Simulation summary

Compound, Case, Theory, Remark, Instantaneous projectile kinetic energy [eV]
(100)-oriented silicon with 13.5 × 10¹⁴ fluorine atoms/cm² added to its bare p(2×2) asymmetric-dimer surface, "one impact of a neutral 25 eV Kr atom, incident along the normal, on a line that passes 0.72 Å from F 1.0 Å above the top and 1.81 Å from Si 0.2 Å below the top, slab at 0 K, at the moment of the greatest force on the projectile", r2SCAN molecular dynamics, "the total energy wasn't well conserved; one trajectory, not a mean", 15.26